Computed values

compound & case & theory & remark & closest bonding distance of adsorbate S to surface W [Å] \\
\hline
H$_{2}$S(ads) on clean W(110) & coverage 0.88 × 10¹⁴ cm⁻², molecular state & RPBE & at best metastable, as a reacted form is lower in r2SCAN+rVV10 & 2.47 \\